Simulation summary

## Zn₂SiGeN₄ (space group Pc, No. 7)
GLLB-SC results
remark: doubtful
harmonic mean of the directional hole effective masses: 1.170 m₀